Calculated properties

Compound  Symmetry  System  Method  Remark  Result
Ba₈IrPt₂Au (001) surface  Cmmm, no. 65  terminated by a half layer of Ba₂Au, with Pt beneath  r2SCAN  -  WF 2.2 eV
wurtzite GaN  P63mc  Be on Ga's site next to interstitial H  HSE06  shallow levels aren't counted  charge state stable across the entire band gap 0 e
CuInSeS  Cc  (110) surface, ending in S over In, from the bulk band edges  HSE06  -  VBM depth below vacuum 5.9 eV
SrPt₃Al₂ (11-21) surface  P6/mmm, no. 191  terminated by a half layer of Pt, with SrPt₂Al₂ beneath  r2SCAN  -  surface energy per unit area 1.4 J/m^2
LaIrIn₄ (010) surface  Cmcm, no. 63  terminated by a half layer of In, with In beneath  r2SCAN  -  surface energy per unit area 1.0 J/m^2
WSeS  P-3m1, no. 164  antisite S on the W sublattice, in the growth that favours it most  r2SCAN+rVV10 with HSE06 band edges  -  E_form (E_F at midgap) 4.00 eV
Ca₂MnTa₂O₈ (001) surface  C2/c, no. 15  terminated by a half layer of O, with a half layer of O, a half layer of O and O beneath  r2SCAN+U  -  mean of the two principal surface stresses (tension positive) 2.0 N/m
zircon-type ScAsO₄  I4₁/amd, no. 141  Mg on the Sc site  r2SCAN with HSE06 band edges  -  number of singly occupied orbitals in the +2 charge state 1; number of singly occupied orbitals in the +1 charge state 0.00; number of singly occupied orbitals in the 0 charge state 1; number of singly occupied orbitals in the -1 charge state 0.00
2H-WS2  P63/mmc  Ti on W's site  r2SCAN+rVV10 with HSE06 band edges  -  number of singly occupied orbitals in the 0 charge state 0.00; number of singly occupied orbitals in the -1 charge state 1; number of singly occupied orbitals in the -2 charge state 0.00
niningerite (MgS)  -  (110) surface plane, terminated by a half layer of MgS, with MgS beneath, from the bulk band edges  HSE06  -  electron affinity 2.2 eV
BiRhS (110) surface  P2₁3, no. 198  S-terminated, with Rh beneath, from the bulk band edges  r2SCAN  -  VBM depth below vacuum 5.0 eV
KAuS₅  Ibam, no. 72  H interstitial  r2SCAN with HSE06 band edges  -  number of singly occupied orbitals in the +1 charge state 0.00; number of singly occupied orbitals in the 0 charge state 1; number of singly occupied orbitals in the -1 charge state 0.00
ordered In₀.₅Al₀.₅Sb  P-4m2, no. 115  Mg on the In site  r2SCAN+rVV10 with HSE06 band edges  -  acceptor level (0/-1) above E_v 0.03 eV; acceptor level (0/-1) below E_c 1.23 eV
MgMo2O4  Fd-3m  (100) surface, ending in half a plane of Mo2O4 over Mg, from the bulk band edges  HSE06  -  electron affinity 3.0 eV
Na2TiGeO5  P4/nmm  (001) surface, ending in half a plane of Na over O  r2SCAN  -  outward displacement of the outermost Na atoms relative to the slab centre -0.43 Å
SrAu₂Sn₂ (001) surface  P4/nmm, no. 129  Au-terminated, with 2 Sn beneath  r2SCAN  -  WF 4.6 eV
Ca₄IrGa₃ (001) surface  Pmm2, no. 25  Ca-terminated, with Ga and Ga beneath  r2SCAN  -  WF 2.7 eV
NiRhF₆ (01-12) surface  R-3, no. 148  terminated by a half layer of F, with 2 F and NiRh beneath  r2SCAN  -  on-site magnetic moment μ of the outermost Rh atoms 0.55 Bohr magnetons; on-site magnetic moment μ of the outermost Ni atoms 1.69 Bohr magnetons
YGe2  Cmmm  (001) surface, ending in Y2Ge5 over Y2Ge3  r2SCAN  -  WF 4.0 eV
Ta₆CN₂ (10-10) surface  P-31m, no. 162  Ta₂N-terminated, with Ta₂C beneath  r2SCAN  -  outward displacement of the outermost Ta atoms relative to the slab centre -0.15 Å; outward displacement of the outermost N atoms relative to the slab centre -0.01 Å
monoclinic ZrO₂  P2₁/c, no. 14  Y on the Zr site next to Al on the Zr site  HSE06  -  association energy (E_F = E_v + E_g/2, positive = bound) 0.09 eV; association energy (n-type limit, E_F = E_c, positive = bound) 0.09 eV
RbNaS  P4/nmm, no. 129  Mg on the Na site  DD-RSH-CAM  further charges may be stable  donor level (+1/0) above E_v 4.69 eV; donor level (+1/0) below E_c 0.08 eV
delta-Ti3Hg  Pm-3m  (111) surface, ending in Ti3Hg over Ti3Hg  r2SCAN  -  mean of the two principal surface stresses (tension positive) 0.9 N/m
BaAg₂SnS₄ (011) surface  I222, no. 23  terminated by a half layer of Ba, with S beneath, from the bulk band edges  r2SCAN  -  VBM depth below vacuum 3.5 eV